PBEsol predicts that TlCoF₆ (space group R-3, rhombohedral) has a density of states N(E) averaged over approximately EF ± 0.4 eV of 0.487 states/eV per atom, a spin polarization near EF of -90.98 % and a largest atomic spin magnetic moment of 3.053 μB.
OFR2 gives a neutral Ta vacancy in TiTaGe (space group P31m, trigonal) (27-atom simulation cell) a density of states N(E) averaged over approximately EF ± 0.4 eV of 0.586 states/eV per atom.